Computed values

[HSEsol] Li3Tl [Fm-3m], at 3 GPa: electronic DOS in a window of about ±0.2 eV centered on the Fermi energy = 0.310 states/eV per atom, average vF = 10.42 10⁵ m/s
[LDA] Mn3Mo [Immm] (remark: doubtful): electronic DOS in a window of about ±0.2 eV centered on the Fermi energy = 1.785 states/eV per atom, average vF = 1.637 10⁵ m/s, spin polarization near EF = 45.55 %, largest on-site spin moment = 1.664 Bohr magnetons
[rVV10] Fe3CoPt2 [P4/mmm]: electronic DOS in a window of about ±0.2 eV centered on the Fermi energy = 0.909 states/eV per atom, spin polarization near EF = -57.47 %, largest on-site spin moment = 2.828 Bohr magnetons
[LDA] ordered HgGe0.5Si0.5As2 [I-42m]: electronic DOS in a window of about ±0.2 eV centered on the Fermi energy = 0.218 states/eV per atom
[PBEsol] Ti3Co2Ni3 [P-62m]: electronic DOS in a window of about ±0.2 eV centered on the Fermi energy = 0.867 states/eV per atom, Hill shear modulus = 65.69 GPa, Hill Young's modulus EH = 176.6 GPa, elastic modulus C11 = 285.0 GPa, elastic modulus C12 = 160.5 GPa, elastic modulus C13 = 142.3 GPa
[r2SCAN] SrNi2Si2 [I4/mmm], -1.2% biaxial strain in the (001) plane: electronic DOS in a window of about ±0.2 eV centered on the Fermi energy = 0.555 states/eV per atom, energy relative to the unstrained structure = 2.410 meV atom⁻¹, direction-averaged in-plane stress σip (positive for tension) = -2.171 GPa
[r2SCAN] TiNbVW [F-43m], +1.5% biaxial strain in the (001) plane, other dimensions held: electronic DOS in a window of about ±0.2 eV centered on the Fermi energy = 1.659 states/eV per atom, average vF = 3.725 10⁵ m/s, energy relative to the unstrained structure = 9.152 meV atom⁻¹, direction-averaged in-plane stress σip (positive for tension) = 5.936 GPa
[LDA] ScZrGe [P4/nmm]: electronic DOS in a window of about ±0.2 eV centered on the Fermi energy = 0.805 states/eV per atom
[rVV10] AsP [P-3m1], at 4 GPa: electronic DOS in a window of about ±0.2 eV centered on the Fermi energy = 0.165 states/eV per atom, average vF = 7.830 10⁵ m/s
[WC] WVGe2Si2 [Cm]: electronic DOS in a window of about ±0.2 eV centered on the Fermi energy = 0.350 states/eV per atom
[BLYP] Ta2RuN [P-6m2]: electronic DOS in a window of about ±0.2 eV centered on the Fermi energy = 0.968 states/eV per atom, average vF = 2.695 10⁵ m/s
[r2SCAN] Hf2GaSb3 [P-4m2], at 1.5 GPa: electronic DOS in a window of about ±0.2 eV centered on the Fermi energy = 0.336 states/eV per atom
[PBEsol] PtNi2Ga3 [P4/mmm]: electronic DOS in a window of about ±0.2 eV centered on the Fermi energy = 0.453 states/eV per atom
[LDA] LaPtIn3 [I4mm], +2% biaxial strain in the (001) plane, other dimensions held: electronic DOS in a window of about ±0.2 eV centered on the Fermi energy = 0.519 states/eV per atom
[TM] Ir2TiAl4 [R-3m], on the lattice of Ir2CuAl4: electronic DOS in a window of about ±0.2 eV centered on the Fermi energy = 0.315 states/eV per atom
[SOGGA] SnGe [Pmma]: electronic DOS in a window of about ±0.2 eV centered on the Fermi energy = 0.094 states/eV per atom